{"formula": "HfCr6P4", "sg": "P-6m2", "xc": "MACE-MPA-0 (machine-learned potential)", "cell volume per atom [Å^3/atom]": 12.4}